Computed values

Calculations on Y4C5 (space group Pbam) with PBEsol yield a net magnetic moment of 0.00 μB/atom.
With optB86b-vdW, we obtain for Na<sub>2</sub>PdSe<sub>2</sub> (space group Cmc2<sub>1</sub>) a net magnetic moment of 0.00 μB/atom.